Calculated properties

formula; symmetry; theory; DMC correction to the cohesive energy [eV/atom]
Y3SiN4F; P63mc; diffusion Monte Carlo on cohesion (with LDA's fixed nodes, against r2SCAN); 0.07
MgZr(SO4)3; R3c; diffusion Monte Carlo on cohesion (with LDA's fixed nodes, against r2SCAN); -0.10
sinoite (Si2ON2); -; diffusion Monte Carlo on cohesion (with LDA's fixed nodes, against r2SCAN); 0.06
SiB2CS2; P3m1; diffusion Monte Carlo on cohesion (with LDA's fixed nodes, against r2SCAN+rVV10); -0.14
Sc2SeS2; C2/c; diffusion Monte Carlo on cohesion (with LDA's fixed nodes, against r2SCAN+rVV10); -0.28
NiAs-type MgTe; P63/mmc; diffusion Monte Carlo on cohesion (with LDA's fixed nodes, against r2SCAN); 0.02
Sc2ZrO4F2; Pbca; diffusion Monte Carlo on cohesion (with LDA's fixed nodes, against r2SCAN+rVV10); -0.16
Cs4(CN)I3; Cm; diffusion Monte Carlo on cohesion (with LDA's fixed nodes, against r2SCAN); 0.13
CsSrI3; Cmcm; diffusion Monte Carlo on cohesion (with LDA's fixed nodes, against r2SCAN); 0.16
MgBe7S8; C2; diffusion Monte Carlo on cohesion (with LDA's fixed nodes, against r2SCAN); -0.16
α-B6O; -; diffusion Monte Carlo on cohesion (with LDA's fixed nodes, against r2SCAN); -0.13
LiBa2BrO6; Fm-3m; diffusion Monte Carlo on cohesion (with LDA's fixed nodes, against r2SCAN); -0.15